## TiOsCoGa (space group F-43m)
vdW-DF3-opt2 results
single-crystal elastic constant C44: 116.8 GPa
Poisson's ratio (Voigt–Reuss–Hill average): 0.300
polycrystalline longitudinal sound velocity: 5.634 km/s
speed of sound (shear waves, polycrystal): 3.012 km/s
Debye temperature derived from elastic moduli: 423.7 K

## TiNbRu (space group I4mm)
PET-MAD-S 1.6 (machine-learned potential) results
single-crystal elastic constant C44: 95.50 GPa
Poisson's ratio (Voigt–Reuss–Hill average): 0.280
polycrystalline longitudinal sound velocity: 5.776 km/s
speed of sound (shear waves, polycrystal): 3.192 km/s
Debye temperature derived from elastic moduli: 420.4 K

## Ta2GaC (space group R3m)
PET-OMat-S (machine-learned potential) results
single-crystal elastic constant C44: 124.5 GPa
Poisson's ratio (Voigt–Reuss–Hill average): 0.264
polycrystalline longitudinal sound velocity: 5.110 km/s
speed of sound (shear waves, polycrystal): 2.893 km/s
Debye temperature derived from elastic moduli: 393.4 K

## Hf2GaAl3 (space group R-3m)
PET-OMAD-S (machine-learned potential) results
single-crystal elastic constant C44: 84.81 GPa
Poisson's ratio (Voigt–Reuss–Hill average): 0.206
polycrystalline longitudinal sound velocity: 5.199 km/s
speed of sound (shear waves, polycrystal): 3.164 km/s
Debye temperature derived from elastic moduli: 407.0 K

## Ga2AlB2P5 (space group R3m)
PET-OMat-S (machine-learned potential) results
single-crystal elastic constant C44: 53.90 GPa
Poisson's ratio (Voigt–Reuss–Hill average): 0.244
calculated Vickers hardness (empirical relation): 9.284 GPa
polycrystalline longitudinal sound velocity: 7.360 km/s
speed of sound (shear waves, polycrystal): 4.285 km/s
Debye temperature derived from elastic moduli: 550.4 K

## BaCdPH (space group P63mc)
PET-OMat-S+D3(BJ) (machine-learned potential) results
single-crystal elastic constant C44: 35.35 GPa
Poisson's ratio (Voigt–Reuss–Hill average): 0.235
polycrystalline longitudinal sound velocity: 4.141 km/s
speed of sound (shear waves, polycrystal): 2.438 km/s
Debye temperature derived from elastic moduli: 284.0 K

## PtPd (space group P-6m2)
PET-OMAD-S (machine-learned potential) results
single-crystal elastic constant C44: 29.41 GPa
Poisson's ratio (Voigt–Reuss–Hill average): 0.404
polycrystalline longitudinal sound velocity: 4.215 km/s
speed of sound (shear waves, polycrystal): 1.694 km/s
Debye temperature derived from elastic moduli: 232.7 K

## BaSrPt2Ga2 (space group P-3m1)
MACE-MPA-0 (machine-learned potential) results
single-crystal elastic constant C44: 21.20 GPa
Poisson's ratio (Voigt–Reuss–Hill average): 0.367
polycrystalline longitudinal sound velocity: 3.020 km/s
speed of sound (shear waves, polycrystal): 1.384 km/s
Debye temperature derived from elastic moduli: 156.3 K

## NaCa4B3N6 (space group Im-3m)
SG4 results
single-crystal elastic constant C44: 32.75 GPa
Poisson's ratio (Voigt–Reuss–Hill average): 0.267
polycrystalline longitudinal sound velocity: 7.571 km/s
speed of sound (shear waves, polycrystal): 4.268 km/s
Debye temperature derived from elastic moduli: 596.9 K

## TlNaAg2Se2 (space group P-3m1)
PET-MAD-S 1.6 (machine-learned potential) results
single-crystal elastic constant C44: 12.24 GPa
Poisson's ratio (Voigt–Reuss–Hill average): 0.328
polycrystalline longitudinal sound velocity: 2.814 km/s
speed of sound (shear waves, polycrystal): 1.423 km/s
Debye temperature derived from elastic moduli: 163.6 K

## Ni5InTe (space group P4/mmm)
MACE-MPA-0 (machine-learned potential) results
single-crystal elastic constant C44: 63.35 GPa
Poisson's ratio (Voigt–Reuss–Hill average): 0.344
polycrystalline longitudinal sound velocity: 4.780 km/s
speed of sound (shear waves, polycrystal): 2.329 km/s
Debye temperature derived from elastic moduli: 320.8 K

## LiAuTe (space group P63mc)
DFT (PBEsol) results
single-crystal elastic constant C44: 10.76 GPa
Poisson's ratio (Voigt–Reuss–Hill average): 0.394
polycrystalline longitudinal sound velocity: 3.011 km/s
speed of sound (shear waves, polycrystal): 1.262 km/s
Debye temperature derived from elastic moduli: 152.4 K

## Ru3Ga (space group I4/mmm)
MACE-MPA-0 (machine-learned potential) results
single-crystal elastic constant C44: 106.8 GPa
Poisson's ratio (Voigt–Reuss–Hill average): 0.351
polycrystalline longitudinal sound velocity: 5.468 km/s
speed of sound (shear waves, polycrystal): 2.618 km/s
Debye temperature derived from elastic moduli: 363.9 K

## Ga3AlAs2Sb2 (space group R3m)
r2SCAN meta-GGA results
single-crystal elastic constant C44: 33.90 GPa
Poisson's ratio (Voigt–Reuss–Hill average): 0.245
calculated Vickers hardness (empirical relation): 5.604 GPa
polycrystalline longitudinal sound velocity: 4.671 km/s
speed of sound (shear waves, polycrystal): 2.714 km/s
Debye temperature derived from elastic moduli: 302.9 K

## GeAl2ZrO6 (space group P-3m1)
DFT (PBEsol) results
single-crystal elastic constant C44: 81.48 GPa
Poisson's ratio (Voigt–Reuss–Hill average): 0.311
polycrystalline longitudinal sound velocity: 7.053 km/s
speed of sound (shear waves, polycrystal): 3.693 km/s
Debye temperature derived from elastic moduli: 549.0 K

## CsInO2 (space group R-3m)
PET-OMAD-S (machine-learned potential) results
single-crystal elastic constant C44: 30.66 GPa
Poisson's ratio (Voigt–Reuss–Hill average): 0.290
polycrystalline longitudinal sound velocity: 4.629 km/s
speed of sound (shear waves, polycrystal): 2.516 km/s
Debye temperature derived from elastic moduli: 327.3 K

## Mg4ZnS4Se (space group R3m)
MACE-MPA-0 (machine-learned potential) results
single-crystal elastic constant C44: 17.46 GPa
Poisson's ratio (Voigt–Reuss–Hill average): 0.336
polycrystalline longitudinal sound velocity: 5.627 km/s
speed of sound (shear waves, polycrystal): 2.795 km/s
Debye temperature derived from elastic moduli: 326.6 K

## AgCu3Al2 (space group P3m1)
EAM (force field) results
single-crystal elastic constant C44: 28.38 GPa
Poisson's ratio (Voigt–Reuss–Hill average): 0.373
polycrystalline longitudinal sound velocity: 4.720 km/s
speed of sound (shear waves, polycrystal): 2.124 km/s
Debye temperature derived from elastic moduli: 292.2 K

## Mg5HgSe4Te2 (space group P3m1)
SevenNet-0 (machine-learned potential) results
single-crystal elastic constant C44: 12.41 GPa
Poisson's ratio (Voigt–Reuss–Hill average): 0.348
polycrystalline longitudinal sound velocity: 3.781 km/s
speed of sound (shear waves, polycrystal): 1.825 km/s
Debye temperature derived from elastic moduli: 196.8 K

## Hg2Zn3STe4 (space group R3m)
PET-MAD-S 1.6 (machine-learned potential) results
single-crystal elastic constant C44: 17.34 GPa
Poisson's ratio (Voigt–Reuss–Hill average): 0.326
polycrystalline longitudinal sound velocity: 3.292 km/s
speed of sound (shear waves, polycrystal): 1.673 km/s
Debye temperature derived from elastic moduli: 181.1 K

## W2MoPd (space group P4/mmm)
PET-MAD-S 1.6 (machine-learned potential) results
single-crystal elastic constant C44: 86.22 GPa
Poisson's ratio (Voigt–Reuss–Hill average): 0.354
polycrystalline longitudinal sound velocity: 4.795 km/s
speed of sound (shear waves, polycrystal): 2.277 km/s
Debye temperature derived from elastic moduli: 305.3 K

## Nb10ReNi (space group I4/mmm)
MACE-MPA-0 (machine-learned potential) results
single-crystal elastic constant C44: 23.69 GPa
Poisson's ratio (Voigt–Reuss–Hill average): 0.411
polycrystalline longitudinal sound velocity: 5.195 km/s
speed of sound (shear waves, polycrystal): 2.014 km/s
Debye temperature derived from elastic moduli: 262.8 K

## HfTiSi (space group P-62m)
PET-OMat-S (machine-learned potential) results
single-crystal elastic constant C44: 96.91 GPa
Poisson's ratio (Voigt–Reuss–Hill average): 0.271
polycrystalline longitudinal sound velocity: 5.391 km/s
speed of sound (shear waves, polycrystal): 3.022 km/s
Debye temperature derived from elastic moduli: 387.4 K

## In2SSe2 (space group R-3m)
optB86b-vdW results
single-crystal elastic constant C44: 13.37 GPa
Poisson's ratio (Voigt–Reuss–Hill average): 0.280